Computed values

crystal, symmetry, case, experimental value, functional, result
cubic BiBaO3 (210), "Pm-3m, no. 221", "terminated by BaO over BiO2 and, on the other side, terminated by BiO2 over BaO", -, r2SCAN meta-GGA, avg. surface energy γs 0.64 J m⁻²; mean tensile surface stress averaged over in-plane directions 1.2 N/m
C15 W2Hf (110), -, "terminated by W over HfW and, on the other side, terminated by HfW over W", -, r2SCAN meta-GGA, avg. surface energy γs 3.33 J m⁻²; mean tensile surface stress averaged over in-plane directions 2.9 N/m
monoclinic Y2O3 (100), -, "terminated by O over Y and, on the other side, terminated by YO over O", "Y2O3 (monoclinic, C2/m): mean surface energy = 2.78 J/m² (surface enthalpy)", r2SCAN meta-GGA, avg. surface energy γs 1.32 J m⁻²; position of filled surface states above the valence band edge 0.21 eV; energy of the lowest unoccupied surface state below the CBM 0.88 eV; mean tensile surface stress averaged over in-plane directions 0.9 N/m
cubic NiTi2 (110), "Fd-3m, no. 227", "terminated by Ti3Ni2 over NiTi2 and, on the other side, terminated by NiTi2 over Ti", -, r2SCAN meta-GGA, avg. surface energy γs 2.18 J m⁻²; mean tensile surface stress averaged over in-plane directions 1.4 N/m
tetragonal Cu4Ti2Sc (001), "I4/mmm, no. 139", "terminated by Sc over Cu and, on the other side, terminated by Cu over Cu and Ti", -, r2SCAN meta-GGA, avg. surface energy γs 1.87 J m⁻²; mean tensile surface stress averaged over in-plane directions 1.8 N/m
orthorhombic Pd3Y4Si (011), "Pmm2, no. 25", "terminated by Pd over Pd and Y and, on the other side, terminated by Y over Y, Pd and Si", -, r2SCAN meta-GGA, avg. surface energy γs 1.52 J m⁻²; mean tensile surface stress averaged over in-plane directions 1.0 N/m
cubic ordered Mg0.75Hg0.25Se (100), "P-43m, no. 215", "terminated by Mg (out of MgHg) over 2 Se and, on the other side, terminated by Hg (out of MgHg) over 2 Se", -, r²SCAN+rVV10, avg. surface energy γs 0.61 J m⁻²; mean tensile surface stress averaged over in-plane directions -0.2 N/m
L12 Rh3Zr (110), -, "terminated by ZrRh over 2 Rh and, on the other side, terminated by 2 Rh over ZrRh", -, r2SCAN meta-GGA, avg. surface energy γs 2.44 J m⁻²; mean tensile surface stress averaged over in-plane directions 1.8 N/m
tetragonal Zn2GeSiAs4 (110), "I-4, no. 82", "terminated by ZnSiAs2 over ZnGeAs2 and, on the other side, terminated by ZnGeAs2 over ZnSiAs2", -, r2SCAN meta-GGA, avg. surface energy γs 0.74 J m⁻²; energy of the lowest unoccupied surface state below the CBM 0.44 eV; mean tensile surface stress averaged over in-plane directions 0.8 N/m
orthorhombic ZnAgSr (110), "Imm2, no. 44", terminated by half a layer of Sr over Ag, -, r2SCAN meta-GGA, avg. surface energy γs 0.77 J m⁻²; mean tensile surface stress averaged over in-plane directions 0.4 N/m
hexagonal Al3RhNb2 (10-11), "P63/mmc, no. 194", "terminated by 2 Al over Rh and, on the other side, terminated by Nb over NbAl", -, r2SCAN meta-GGA, avg. surface energy γs 2.39 J m⁻²; mean tensile surface stress averaged over in-plane directions 2.3 N/m
MgPd2Cu, Fm-3m, "(111) surface, ending in half a plane of Pd over Cu and, on the other side, ending in half a plane of Pd over Mg", -, r2SCAN meta-GGA, avg. surface energy γs 1.72 J m⁻²; mean tensile surface stress averaged over in-plane directions 1.1 N/m
MgCu2-type Pt2Ba (110), -, "terminated by Pt over BaPt and, on the other side, terminated by BaPt over Pt", -, r2SCAN meta-GGA, avg. surface energy γs 1.16 J m⁻²; mean tensile surface stress averaged over in-plane directions 0.7 N/m
orthorhombic Au2PdY (010), "Pmmn, no. 59", "terminated by 2 Au over YPd and, on the other side, terminated by YPd over 2 Au", -, r2SCAN meta-GGA, avg. surface energy γs 1.36 J m⁻²; mean tensile surface stress averaged over in-plane directions 1.9 N/m
cubic InZrPd2 (111), "Fm-3m, no. 225", "terminated by In over Pd and, on the other side, terminated by Pd over Zr", -, r2SCAN meta-GGA, avg. surface energy γs 1.64 J m⁻²; mean tensile surface stress averaged over in-plane directions 0.8 N/m
rock-salt LaS, Fm-3m, "(111) surface, ending in S over La and, on the other side, ending in La over S", -, r²SCAN+rVV10, avg. surface energy γs 1.53 J m⁻²; mean tensile surface stress averaged over in-plane directions -0.3 N/m
Th3P4-type Nd3S4 (211), -, terminated by half a layer of S over S and Nd, -, r2SCAN meta-GGA, avg. surface energy γs 0.75 J m⁻²; mean tensile surface stress averaged over in-plane directions 0.9 N/m
monoclinic Ba3S4I2 (11-1), "C2/c, no. 15", "terminated by I over S and, on the other side, terminated by I over Ba", -, r²SCAN+rVV10, avg. surface energy γs 0.41 J m⁻²; position of filled surface states above the valence band edge 0.18 eV; mean tensile surface stress averaged over in-plane directions 0.4 N/m
Cu3PSe4, I-42m, "(110) surface, ending in CuPSe2 over Se and, on the other side, ending in Se over 2 Cu", -, r2SCAN meta-GGA, avg. surface energy γs 0.34 J m⁻²; mean tensile surface stress averaged over in-plane directions 1.2 N/m
MgZnSn2As4, I-4, "(001) surface, ending in half a plane of As over ZnSn and, on the other side, ending in half a plane of As over MgSn", -, r²SCAN+rVV10, avg. surface energy γs 0.86 J m⁻²; mean tensile surface stress averaged over in-plane directions 0.9 N/m
MgPd5Te, P4/mmm, "(101) surface, ending in Pd over Pd and MgTe and, on the other side, ending in Pd over Pd and Pd", -, r2SCAN meta-GGA, avg. surface energy γs 1.29 J m⁻²; mean tensile surface stress averaged over in-plane directions 0.6 N/m
tetragonal Al4PtIr3La2 (001), "P-4m2, no. 115", "terminated by Al over IrPt and, on the other side, terminated by La over Ir", -, r2SCAN meta-GGA, avg. surface energy γs 1.43 J m⁻²; mean tensile surface stress averaged over in-plane directions 2.0 N/m
A15 Nb3Te (111), -, "terminated by 3 Nb over Te and, on the other side, terminated by Te over 3 Nb", -, r2SCAN meta-GGA, avg. surface energy γs 1.87 J m⁻²; mean tensile surface stress averaged over in-plane directions 1.8 N/m
orthorhombic AlGa2PtLa (112), "Imm2, no. 44", "terminated by Pt over LaGaAl and, on the other side, terminated by Ga over LaGaAl", -, r2SCAN meta-GGA, avg. surface energy γs 1.19 J m⁻²; mean tensile surface stress averaged over in-plane directions 1.1 N/m